Ti$_{2}$WGe$_{2}$Si$_{4}$ (C222, no. 21) / DFT-PBEsol (remark: without LO-TO splitting) / highest phonon wavenumber at q = 0 (without LO–TO splitting) 411 cm⁻¹